Calculated properties

## bare Co(0001), surface Co atom (bonded to 9 Co, and to Ti of the adsorbate; 0.2 Å below the adsorbate-free surface's top heavy atom) beside intact adsorbed TiCl4, coverage 1.19 per nm²
PBEsol ΔSCF on r2SCAN+rVV10 geometries results
remark: its lab check passed, but had no case like this; its calibration, in a metal, may not carry over; about the mean of a spin-split line
core-level Co 2p3/2 binding energy (from the Fermi level, calibrated to one measured line): 778.50 eV